Q: What does r2SCAN meta-GGA give for La1 P1 Rh1 (I4_1md, #109) (remark: without LO-TO splitting)?
A: The highest Γ-point phonon frequency is 316 1/cm.

Task: estimate the PET-OMAD-S (machine-learned potential) result for NiSc (Pm-3m).
Answer: isotropic Poisson ratio (VRH) 0.315, longitudinal wave speed cL in a polycrystal 5.528 km s⁻¹, transverse wave speed cT in a polycrystalline solid 2.872 km s⁻¹ and elastic Debye temperature θD 386.3 K

Task: estimate the TASK result for Br2 Cl4 Fr2 K1 Sc1 (I4/mmm, #139) (remark: doubtful).
Answer: electron effective mass m* 4.23 m₀

Q: What does PET-OMAD-S (machine-learned potential) give for Al4 As4 In1 Sb1 (R3m, #160) (+1% biaxial strain in the (11-20) plane)?
A: The lowest optical-branch frequency at the BZ center (negative for an imaginary mode) is 36.29 1/cm.